compound & symmetry & case & functional & result \\
\hline
RuB$_{2}$ & Pmmn & (100) slab, 7.1 Å film & DFT (PBEsol) & surface energy σ 2.9 J/m^2 \\
W$_{2}$NbTaSSe$_{7}$ & Pm & - & r2SCAN+D3(BJ) & DOS within ~0.4 eV of E$_{F}$ 0.330 states/eV per atom; ΔE$_{mix}$ vs. Pm Nb$_{2}$W$_{2}$SSe$_{7}$ and Pm Ta$_{2}$W$_{2}$SSe$_{7}$ -0.798 meV per atom \\